First-principles data

Calculations on the reactant complex of the gas-phase ligand exchange NbH3Cp2 + AlCl3 → NbH2Cp2Cl + AlHCl2 (spin-zero state) with ωB97X-D3(BJ) yield a length of the Nb–H bond that is cleaved in the reaction of 1.80 angstrom, a MBO of the Nb–H bond that breaks in the reaction of 0.58, a length of the Al–Cl bond that is cleaved in the reaction of 2.13 angstrom, a MBO of the Al–Cl bond that breaks in the reaction of 1.06, a r(Nb–Cl) for the bond made in the reaction of 3.87 angstrom and a Mayer bond order of the new Nb–Cl bond made by the reaction of 0.03.